DFT results

compound & symmetry & functional & remark & ΔH_f [eV atom⁻¹] \\
\hline
Zr3MoCu2 & P4/mmm & TPSS & doubtful: it includes the strain energy of another functional's geometry & -0.09 \\
Al5Sb2As3 & Cm, No. 8 & PBEsol & - & -0.29 \\
ZnAuPt2 & Pmm2, No. 25 & WC & doubtful: it includes the strain energy of another functional's geometry & -0.20 \\
CrV3Ti2 & R-3m, No. 166 & MACE-MPA-0 (machine-learned potential) & doubtful: it relaxed to a cell whose proportions differ from the given one's by over 8% & -0.01 \\
YAlV2O8 & I-4 & r²SCAN & - & -2.86 \\
B19 IrW & Pmma, No. 51 & r²SCAN & - & -0.30 \\
CsKRbIrH6 & F-43m & PET-OMAD-S+D3(BJ) (machine-learned potential) & - & -0.42 \\
Mg3ZnSeTe2S & Pm, No. 6 & PET-MAD-S 1.6 (machine-learned potential) & - & -1.14 \\
Ga2ScN3 & Immm, No. 71 & PBEsol & - & -0.80 \\
Sn4AuPt & P4/mmm, No. 123 & r²SCAN & - & -0.22 \\
ScAlIn & F-43m & optB88-vdW & - & -0.15 \\
Al6TaV & P4/mmm, No. 123 & PBEsol & - & -0.30 \\
Hg2CuBSe4 & I-4, No. 82 & HSE06 & - & -0.25 \\
WCrN2 & Pmm2, No. 25 & PBEsol & - & -0.52 \\
LaAgSe2 & P2/m & LDA & doubtful: it includes the strain energy of another functional's geometry & -1.21 \\
AlVHf & P4/nmm, No. 129 & PBEsol & - & -0.17 \\